{"formula": "ordered Mg0.5Zn0.5O", "sg": "Pmn21", "case": "(001) biaxial strain, ε = -1%", "xc": "DFT (PBEsol)", "frequency of the lowest Γ-point optical mode (negative values denote imaginary frequencies) [cm^-1]": 72.26, "mean high-frequency relative permittivity": 3.685, "direction-averaged n(0)": 1.920}